Task: estimate the PBEsol on r2SCAN+rVV10 geometries result for rock-salt MgO with 2 B on Mg sites and 2 N on O sites in a 16-formula-unit supercell (lowest arrangement found, stress-free, space group Cc, pseudocubic axes a ≤ b ≤ c) (remark: not checked against measurements; the rock-salt cell is probably only metastable).
Answer: average Born effective charge of N along the a axis -1.97 e, average N Born charge Z* parallel to b -2.49 e, avg. N Born effective charge (BEC, cc component) -2.01 e, average Born effective charge of O along the a axis -1.95 e, average O Born charge Z* parallel to b -1.93 e and avg. O Born effective charge (BEC, cc component) -1.98 e